DFT results

compound & space group & case & theory & mean-field T_C from the disordered local moment (DLM) state [K] \\
\hline
Fe4Co3Ni intermetallic & #166 & transition: Curie & PBE disordered spins, mean field & 1624 \\